DFT results

gas-phase reaction ReI4 → ReI3 + I; r²SCAN-D4//PBE0-D3(BJ) (remark: a ground state's spin is unsure); BDE at 298 K 217.1 kJ mol⁻¹
non-crystalline InGaZnO4 carrying 6.9 OH per nm² of surface, surface In atom (bonded to 4 O, and to C of the adsorbate; 1.4 Å below the adsorbate-free surface's top heavy atom) beside reacted CO (turned into CHO2 (with OH from the slab, on In and Zn)), coverage = 0.86/nm2; r²SCAN+rVV10 (remark: one small patch, and a learned potential made the glass; the surface is metastable, as it has a lower form; other products may be lower); min. In-O bond distance 2.07 Å; longest In-O bond distance 2.18 Å; distance from surface In to the bonded C atom of the adsorbate 2.24 Å
α-quartz SiO2 (P3221), Cr on Si's site, charge 0, spin 1, about C2 symmetry, nucleus: Si with 4 O at 1.61 to 1.62 Å, 3.13 Å from the atom with the most spin, mean of 2 alike, the higher in isotropic coupling's size of 2 such; HSE06 hybrid DFT (remark: the isotropic part lacks core polarization); isotropic part of the ²⁹Si hyperfine tensor -4.83 MHz; ²⁹Si dipolar hyperfine coupling T (A∥ = a_iso + 2T) -0.80 MHz
beta-Ga2O3 (C2/m), Ce on Ga's site, on the 4i site with 6 O neighbours at a mean 2.00 Å; r2SCAN meta-GGA; d_min(Ce–O), q = +1 2.16 Å; cerium displacement from the lattice site in the +1 charge state 0.22 Å
non-crystalline HfO2 with 6.7 surface OH groups per square nanometer, reaction O-H* + HfCp(OMe)3 → O-Hf(OMe)3* + CpH (HfCp(OMe)3 = (cyclopentadienyl)trimethoxohafnium) at a full inhibitor layer of bis(dimethylamino)dimethylsilane (bound by SiMe2(NMe2)2 + H* → SiC4H12N* + C2H7N; 1.7 per nm²), 1.19 nm² supercell, gas pressure 10 Pa; transition-state theory on HSE06-D3(BJ)//r²SCAN+rVV10 (remark: not checked against measurements; one patch of a glass that a learned potential made; with estimated vibrations); log10[k(250 °C)/s⁻¹] for the adsorbed precursor state reacting -3.7
adlayer of CoCp on Co/Si-terminated CoSi(100), surface cell area 1.56 nm²; optB88-vdW//rev-vdW-DF2 (remark: not checked against measurements; a forced packing, past saturation); ΔE_f per adsorbate at 5.1 nm^-2 vs. Co(s), CH4(g), H2(g), mean 5.86 eV
ligand dissociation step Ru[C(CH2)3](CO)3(ad) → Ru(CO)3(ad) + C(CH2)3(ad) at the (0001) face of Ru, tmm: trimethylenemethane; RPBE//rev-vdW-DF2 (remark: this method puts whole depositions too far uphill); surface reaction energy ΔE, each adsorbate in its own cell -1.01 eV
bulk MgO (Fm-3m), etch reaction MgO(s) + 2 CF3COOH(g) → Mg(CF3COO)2(g) + H2O(g); ωB97M-V//r²SCAN+rVV10 (remark: only r2SCAN+rVV10 has a lab check's verdict); overall energy of reaction per atom etched 1.00 eV
the reaction PH3* → PH2* + H* on Si-terminated Mo3Si(110); optB88-vdW//rev-vdW-DF2 (remark: the same calculation in rev-vdW-DF2 missed its lab check); E_TS − E_IS, with the adsorbed reactant as initial state 0.51 eV; apparent activation barrier, referenced to the gas-phase reactant -0.80 eV
hydrogenated amorphous SiCN with 39 atomic percent hydrogen (simulated as Si36N22C28H54), reaction Si-N + HCl → Si-Cl + H-N of one molecule with one Si-N bond, one representative bond, length 1.77 Å, reacting Si center with 3 N and 1 C neighbors, departing N with 3 Si at 118° and 122° relative to the bond; PBE0-D3(BJ) on r²SCAN+rVV10 geometries (remark: the glass is a bond-switching model; the molecule is no longer intact at the start); calculated Γ-point band gap of the supercell in the pre-reaction complex 5.62 eV
trivalent Si (bonded to one Ge, one O and one Si) with added Br near the interface of the HfO2/SiO2 gate dielectric with strained Si0.75Ge0.25(001) lattice-matched to Si, 0.6 Å deep in Si0.75Ge0.25, from interface 1 at its top (001) face bordering SiO2; r2SCAN meta-GGA (remark: one site in one model; the site was built around H, so may be tight; a lower structure may be missing; not checked against measurements); binding energy of Br relative to a free Br atom (positive if bound), charge state 0 before and after binding 3.13 eV; Br BE w.r.t. isolated atom (Fermi level at Si0.75Ge0.25 VB maximum, positive = bound) 3.13 eV; binding energy with respect to free atomic bromine for a mid-gap Fermi level in Si0.75Ge0.25 (positive means favourable) 3.13 eV; binding energy with respect to free atomic bromine for a Fermi level at the Si0.75Ge0.25 conduction-band edge (positive means favourable) 3.13 eV
WSi2 (I4/mmm), dissolved Sn, rich limits set by the pure elements or spontaneous vacancies, ignoring other compounds; optB86b-vdW on r²SCAN geometries (remark: the same calculation in r2SCAN missed its lab check; may not be converged with the cell's size; this route is in doubt); Q (V_Si mechanism, equilibrium, W-rich, from the most stable site) 1.81 eV; activation energy for Si-vacancy-mediated diffusion at equilibrium under Si-rich conditions, referenced to the most stable site 2.27 eV
gas-phase DEA channel GaH(OH2) + e⁻ → GaH⁻ + H2O; PBE0-D3(BJ)//ωB97X-D3(BJ) (remark: not checked against measurements); thermochemical threshold E_th(0 K) 0.07 eV
interstitial F in amorphous In-Ga-Zn-O with an In:Ga:Zn atomic ratio of 4:2:3, site where it relaxes to a fluoride ion in the -1 charge state, d(F–Zn) = 2.14 Å, d(F–In) = 2.26, 2.30 Å, E_F = E_C, μ_F = ½E(F2); HSE06 (relaxed in HSE06) (remark: a learned potential made the glass; not checked against measurements; one site in one model); formation energy in charge state -1 -3.42 eV
C2(ads) on Al-terminated CuAl2(001), θ phase; rev-vdW-DF2; q_ads (Bader) -2.67 e; adsorption-induced work function shift Δφ for a surface area of 1.46 nm² per adsorbate 0.09 eV; largest harmonic frequency of the adsorbed species 1193 cm⁻¹
fourth transition state in the aqueous cleavage of the Si-O bond of Si(OH)F2-OSiH3 (a cluster model of SiO2) by two HF, 3 further explicit waters, etchant at 1 mol/L, its parts already together, associative path; at this point: Si-F forms and H transfer; B3LYP-D4/C-PCM; d(Si–O) for the bond to the leaving group 1.663 Å; abs(ν_imag) 100 cm⁻¹; forming Si–F bond distance 2.264 Å; angle of the bond being formed to the leaving-group bond 179 deg
pair of neutral Ti and I atoms in vacuum, most stable electronic state found, E = 0 for the dissociated atoms; scalar-relativistic LDA (remark: not checked against measurements); interatomic potential at 2 Å -1.234 eV; interatomic potential at 2.2 Å -3.237 eV; interatomic potential at 2.4 Å -4.042 eV
C2H2* dissociation to CHC* + H* over the hexagonal MoSi2(10-11) surface with Si termination; harmonic transition-state theory on r²SCAN+rVV10//rev-vdW-DF2 (remark: the same calculation in rev-vdW-DF2 missed its lab check on barriers); base-10 logarithm of the forward reaction rate constant in s⁻¹ at 200 °C -0.9; base-10 logarithm of the forward reaction rate constant in s⁻¹ at 300 °C 1.6; base-10 logarithm of the forward reaction rate constant in s⁻¹ at 400 °C 3.4; 300 °C reverse rate constant per site at unit coverages, log10(k/s⁻¹) 1.2; log10 γ at 300 °C, γ = reaction probability per gas-surface collision 0.0
an isolated pair of neutral C and Ne atoms, lowest electronic state found, head-on collision, by centre-of-mass energy; scalar-relativistic ωB97M-V (remark: not checked against measurements); turning-point distance for a collision energy of 1 eV 1.644 Å; turning-point distance for a collision energy of 3 eV 1.341 Å; turning-point distance for a collision energy of 10 eV 1.030 Å; turning-point distance for a collision energy of 30 eV 0.806 Å; turning-point distance for a collision energy of 100 eV 0.594 Å; turning-point distance for a collision energy of 300 eV 0.4197 Å
Si2 V1 (P6222, hexagonal), interstitial silicon; PBEsol + transition-state theory with r²SCAN vibrations (remark: the same calculation in r2SCAN missed its lab check on diffusion in compounds); log10 D_defect (cm²/s) at 300 °C, in-plane (⊥ c) -8.6
gas-phase electron-impact dissociative ionization e + MoO2Cl(OH) → MoO2(OH)⁺ + Cl + 2e; PBE0-D3(BJ)//ωB97X-D3(BJ) (remark: not checked against measurements); thermochemical threshold E_th(0 K) 13.26 eV
Ta_Al defect 4.1 Å beneath the Al/Co-terminated (110) surface of CoAl; r²SCAN+rVV10 on rescaled rev-vdW-DF2 geometries (remark: the same calculation in rev-vdW-DF2 missed its lab check on pure metals; the slab may have a lower magnetic state); substitutional energy of Ta at the Al site (μ_Ta and μ_Al from the pure solids) 0.90 eV
W-site-doped 2H-WSe2 (P63/mmc) with an atomic ratio Nb/(W + Nb) of 3.12% (5.0×10²⁰ cm⁻³), layered bulk, neutral dopants in a periodic supercell, undoped r2SCAN+rVV10 lattice parameters, without SOC; r²SCAN on r²SCAN+rVV10 geometries (remark: not checked against measurements); hole–dopant coupling strength (RMS matrix element × cell volume, Δk = 0.95 Å⁻¹, 0.27 eV from the VBM) 32 eV Å³
zinc blende InAs (F-43m, cubic), fluorine interstitial, in the q = -1 charge state; HSE06 (partly with r²SCAN force constants) + T-matrix (remark: not checked against measurements; the defect's scattering is probably a little low; a weak resonance can come from the cell's size); frequency of resonant phonon scattering 2.6 THz